## Ir2NiMo (space group I4/mmm)
DFT (r2SCAN) results
quadrupole coupling size (Ni): 2.34 MHz
highest NQR line (Ni): 1.17 MHz

## CsKSiOSe2 (space group P-1)
r2SCAN+rVV10 shifted to the HSE06 gap results
refractive index at long wavelengths: 1.89
electronic permittivity: 3.56
refractive index at 589 nm: 1.94
birefringence at long wavelengths: 0.214
birefringence at 589 nm: 0.249
Abbe number: 22

## Th2PbK2Te6 (space group C2/m)
hybrid DFT (HSE06) results
computed band gap: 2.41 eV

## Ag3TeI (space group R3)
r2SCAN+rVV10 results
electrons per atom (filled shells, I 5p): 5.4
band centre from the valence band top (filled shells, I 5p): -2.84 eV

## AlCaC (space group R-3m)
r2SCAN+rVV10 results
field gradient Vzz (Ca): -2.42 ×10²¹ V/m²
field gradient's asymmetry (Ca): 0.00
quadrupole coupling size (Ca): 2.39 MHz
highest NQR line (Ca): 0.512 MHz
field gradient Vzz (Al): 0.83 ×10²¹ V/m²
field gradient's asymmetry (Al): 0.00

## MnY2O2Se2 (space group P-4m2)
r2SCAN shifted to the HSE06 gap results
onset of direct absorption at 1 per μm: 3.34 eV
computed onset above band gap: 0.37 eV
onset of direct absorption at 10 per μm: 3.45 eV
direct absorption at 589 nm: 0.00 per μm
efficiency of an ideal solar cell 0.5 μm thick by direct absorption: 1.8 %

## Cu2Fe5(PO4)6 (space group P-1)
hybrid DFT (HSE06) results
sizes of the largest moments within atomic spheres (Fe): 4.01 μB
sizes of the largest moments within atomic spheres (Cu): 0.78 μB
sizes of the largest moments within atomic spheres (O): 0.12 μB

## ordered Hf0.5Zr0.5Sb0.5P0.5 (space group P6_3mc)
DFT (r2SCAN) results
mean interband ε2 from 800 to 2500 nm: 35

## PuCs3Br7 (space group Cm)
r2SCAN+rVV10 shifted to the HSE06 gap results
computed onset above band gap: 0.02 eV
onset of direct absorption at 10 per μm: 4.16 eV
direct absorption at 589 nm: 0.81 per μm
efficiency of an ideal solar cell 0.5 μm thick by direct absorption: 22.0 %

## Ga2Mg8Si (space group C2/m)
DFT (r2SCAN) results
plasma frequency: 5.13 eV
rms Fermi velocity: 8.66 ×10⁵ m/s
resistivity times mean free path: 17.1 ×10⁻¹⁶ Ω m²
lowest plasma frequency: 4.76 eV
highest plasma frequency: 5.59 eV
resistivity times mean free path along best axis: 14.6 ×10⁻¹⁶ Ω m²

## Ba2CoReO6 (space group Fm-3m)
r2SCAN+U results
mean Bader charge (Ba): 1.60 e
mean Bader charge (Co): 1.42 e
mean Bader charge (Re): 2.79 e
mean Bader charge (O): -1.24 e

## MnYbNaO3 (space group Cmcm)
r2SCAN+U results
computed least direct gap: 0.84 eV
computed band gap with spin-orbit coupling: 0.73 eV